First-principles data

- MnCrCl$_4$ (Fdd2, no. 43): r²SCAN+U maximum magnetic moment on an individual atom 4.48 Bohr magnetons, μ$_{0M}$ 0.34 T, FM stabilisation energy against the most favourable competing order -10 meV per magnetic atom
- LaVN$_2$ (P4/mmm, no. 123): PBE maximum magnetic moment on an individual atom 0.51 Bohr magnetons, μ$_{0M}$ 0.00 T, magnitude of the spin polarization at the Fermi level 0.0 %, FM stabilisation energy against the most favourable competing order -12.9 meV per magnetic atom
- VWO$_2$Cl$_4$ (C2/c, no. 15): r²SCAN+U (remark: the magnetic order is undecided) maximum magnetic moment on an individual atom 1.43 Bohr magnetons, μ$_{0M}$ 0.00 T, FM stabilisation energy against the most favourable competing order -0.9 meV per magnetic atom
- Mn$_7$Ir$_6$ (I4/mmm, no. 139): r2SCAN maximum magnetic moment on an individual atom 3.62 Bohr magnetons, μ$_{0M}$ 0.00 T, magnitude of the spin polarization at the Fermi level 0.0 %, FM stabilisation energy against the most favourable competing order -238.4 meV per magnetic atom